1. amorphous In-Ga-Zn oxide (In:Ga:Zn = 10:1:1), Ga atom (with a share of the trapped electrons; neighbours O at 1.84, 1.85 and 1.94 Å; nearest metal In at 2.81 Å; 2.66 Å from the defect) at interstitial H (charge -1; as a hydroxyl; nearest metals In at 2.6 Å, Ga at 2.7 Å, In at 2.7 Å, In at 2.7 Å and In at 2.8 Å): DFT-r2SCAN (remark: such values missed their lab check; a learned potential made the glass; it may ionize in a larger cell; metals trap two of the electrons, and in HSE06 such forms are almost never as stable as charge +1) C_Q(⁷¹Ga) -18.3 MHz, asymmetry η_Q of the quadrupole coupling tensor 0.55
2. amorphous In-Ga oxide (In:Ga = 1:5), Ga atom (bonded to 4 O at 1.82 to 1.88 Å) (the 2nd highest in coupling of 3 such), defect-free, quenched sample 1: LAK on r²SCAN geometries (remark: such values missed their lab check; a learned potential made the glass) C_Q(⁷¹Ga) -13.5 MHz
3. amorphous mixed oxide of indium, gallium and zinc in the atomic proportions 3:1:1, Ga atom (bonded to 4 O; 3.58 Å from the defect) at an O vacancy (charge +2; the missing O was bonded to 2 In and 2 Zn; nearest metals Zn at 2.2 Å, Zn at 2.7 Å, In at 2.9 Å, Ga at 3.1 Å and Ga at 3.1 Å): LAK on r²SCAN geometries (remark: such values missed their lab check; a learned potential made the glass) C_Q(⁷¹Ga) 8.1 MHz
4. amorphous mixed oxide of indium, gallium and zinc in the atomic proportions 2:1:2, Ga atom (bonded to 5 O; 3.86 Å from the defect) at interstitial H (charge -1; as a hydroxyl; nearest metals Zn at 2.3 Å, In at 2.5 Å, Zn at 2.5 Å, In at 2.6 Å and Ga at 2.7 Å): LAK on r²SCAN geometries (remark: such values missed their lab check; a learned potential made the glass; it may ionize in a larger cell; metals trap two of the electrons, and in HSE06 such forms are almost never as stable as charge +1; includes a lasting rearrangement of the glass) C_Q(⁷¹Ga) -20.4 MHz
5. amorphous mixed oxide of indium, gallium and zinc in the atomic proportions 1:4:1, Ga atom (bonded to 6 O at 1.87 to 2.28 Å), quenched sample no. 2, free of defects: r²SCAN with semicore states (remark: such values missed their lab check; a learned potential made the glass; the sign means little, as η is near 1) C_Q(⁷¹Ga) 15.4 MHz
6. amorphous InGaZnO4, Ga atom (neighbours O at 1.82, 1.82, 1.87 and 1.89 Å; nearest metal Ga at 2.93 Å; 2.61 Å from the defect) at interstitial H (charge +1; as a hydroxyl; nearest metals Ga at 2.4 Å, Zn at 2.6 Å, Ga at 2.6 Å, Ga at 3.1 Å and Zn at 3.1 Å): HSE06 on r²SCAN geometries (remark: such values missed their lab check; a learned potential made the glass) C_Q(⁷¹Ga) -24.3 MHz, asymmetry η_Q of the quadrupole coupling tensor 0.67
7. amorphous Ga-Zn-O with Ga:Zn = 1:1, Ga atom (bonded to 4 O; 2.56 Å from the defect) at interstitial H (charge +1; as a hydroxyl; nearest metals Ga at 2.4 Å, Ga at 2.6 Å, Zn at 2.6 Å, Zn at 2.6 Å and Zn at 2.6 Å): DFT-r2SCAN (remark: such values missed their lab check; a learned potential made the glass; includes a lasting rearrangement of the glass) C_Q(⁷¹Ga) 25.7 MHz, asymmetry η_Q of the quadrupole coupling tensor 0.55
8. amorphous In-Ga-Zn oxide (In:Ga:Zn = 1:2:1), Ga atom (bonded to 5 O; 3.67 Å from the defect) at an O vacancy (charge +2; the missing O was bonded to 1 Ga and 3 Zn; nearest metals Zn at 2.2 Å, Zn at 2.4 Å, Ga at 2.7 Å, Zn at 2.9 Å and In at 3.5 Å): LAK on r²SCAN geometries (remark: such values missed their lab check; a learned potential made the glass) C_Q(⁷¹Ga) -10.5 MHz
9. amorphous In-Ga-Zn oxide (In:Ga:Zn = 2:1:1), Ga atom (bonded to 4 O at 1.80 to 1.91 Å) (the lower in coupling of 2 such), defect-free, quenched sample 1: HSE06 on r²SCAN geometries (remark: such values missed their lab check; a learned potential made the glass) C_Q(⁷¹Ga) 16.9 MHz
10. amorphous mixed oxide of indium, gallium and zinc in the atomic proportions 1:1:2, Ga atom (bonded to 4 O; 2.64 Å from the defect) at an O vacancy holding one H (charge +1; as H on metal; the missing O was bonded to 1 Ga and 2 Zn; nearest metals Zn at 1.7 Å, Zn at 1.8 Å, Ga at 2.6 Å, Zn at 3.1 Å and Ga at 3.2 Å): HSE06 on r²SCAN geometries (remark: such values missed their lab check; a learned potential made the glass) C_Q(⁷¹Ga) 22.9 MHz
11. amorphous mixed oxide of indium, gallium and zinc in the atomic proportions 1:3:2, Ga atom (bonded to 4 O; 3.27 Å from the defect) at interstitial H (charge -1; as H on metal; nearest metals Ga at 1.5 Å, Zn at 2.6 Å, Ga at 3.0 Å, Ga at 3.0 Å and Ga at 3.1 Å): LAK on r²SCAN geometries (remark: such values missed their lab check; a learned potential made the glass; usually not the lowest form at this charge) C_Q(⁷¹Ga) -14.7 MHz
12. amorphous In-Ga-Zn oxide (In:Ga:Zn = 1:3:6), Ga atom (neighbours O at 1.78, 1.90, 1.93 and 1.97 Å; nearest metal Ga at 2.84 Å; 2.37 Å from the defect) at an O vacancy (charge +2; the missing O was bonded to 1 Ga and 2 Zn; nearest metals Zn at 1.9 Å, Ga at 2.4 Å, Zn at 2.5 Å, Ga at 2.8 Å and Zn at 3.6 Å): DFT-r2SCAN (remark: such values missed their lab check; a learned potential made the glass; the sign means little, as η is near 1) C_Q(⁷¹Ga) 29.5 MHz, asymmetry η_Q of the quadrupole coupling tensor 0.97
13. amorphous In-Ga oxide (In:Ga = 2:1), Ga atom (bonded to 5 O; to 6 O without the defect; 2.09 Å from the defect) at an O vacancy (charge +2; the missing O was bonded to 3 In and 1 Ga; nearest metals Ga at 2.1 Å, In at 2.2 Å, In at 2.6 Å, In at 2.6 Å and Ga at 3.3 Å): HSE06 on r²SCAN geometries (remark: such values missed their lab check; a learned potential made the glass) C_Q(⁷¹Ga) -17.1 MHz
14. amorphous Ga-Zn-O with Ga:Zn = 2:1, Ga atom (bonded to 4 O; 2.95 Å from the defect) at an O vacancy (charge +2; the missing O was bonded to 2 Ga and 1 Zn; nearest metals Zn at 2.6 Å, Ga at 2.9 Å, Ga at 3.0 Å, Ga at 3.1 Å and Ga at 3.2 Å): LAK on r²SCAN geometries (remark: such values missed their lab check; a learned potential made the glass) C_Q(⁷¹Ga) -30.0 MHz
15. amorphous mixed oxide of indium, gallium and zinc in the atomic proportions 2:3:1, Ga atom (neighbours O at 1.81 and 1.89 Å; H at 1.58 and 1.62 Å; nearest metal Ga at 3.03 Å; 1.58 Å from the defect) at an O vacancy holding two H (charge 0; as two H on metals; the missing O was bonded to 2 In, 1 Ga and 1 Zn; nearest metals In at 1.8 Å, Ga at 2.1 Å, Zn at 2.4 Å, In at 2.4 Å and In at 3.4 Å): LAK on r²SCAN geometries (remark: such values missed their lab check; a learned potential made the glass) C_Q(⁷¹Ga) 16.2 MHz, asymmetry η_Q of the quadrupole coupling tensor 0.36
16. amorphous Ga₂O₃ (a-Ga₂O₃), Ga atom (bonded to 5 O; to 4 O without the defect; 3.32 Å from the defect) at an O vacancy (charge 0; the missing O was bonded to 3 Ga; nearest metals Ga at 1.5 Å, Ga at 1.6 Å, Ga at 2.5 Å, Ga at 3.3 Å and Ga at 3.3 Å): LAK on r²SCAN geometries (remark: such values missed their lab check; a learned potential made the glass) C_Q(⁷¹Ga) -15.6 MHz